Q: What does DFT (r2SCAN) give for the (011) face of Zr₂AlSi₂ [Immm, No. 71]?
A: The vacuum work function is 4.14 eV.

Q: What does DFT (r2SCAN) give for the (010) face of Pd₃CuGa [Cmcm, No. 63]?
A: The vacuum work function is 4.85 eV.

Task: estimate the DFT (r2SCAN) result for the (111) face of CaBe2Ge2-type LaNi₂As₂ (no spin).
Answer: vacuum work function 3.97 eV

Task: estimate the DFT (r2SCAN) result for the (331) surface of WRu2Be [Fm-3m].
Answer: vacuum work function 4.71 eV

Q: What does DFT-PBEsol give for the (113) face of ZrCoGa₅ [P4/mmm, No. 123] (no spin)?
A: The vacuum work function is 4.32 eV.

Task: estimate the DFT-PBEsol result for the (100) face of Ta₅Ru₆Rh [Immm, No. 71].
Answer: vacuum work function 4.71 eV

Q: What does DFT (r2SCAN) give for the (110) face of CuSi [Immm, No. 71]?
A: The vacuum work function is 4.79 eV.

Task: estimate the DFT (r2SCAN) result for the (11-1) face of m-Co₄Al₁₃ [C2/m, No. 12] (no spin).
Answer: vacuum work function 4.19 eV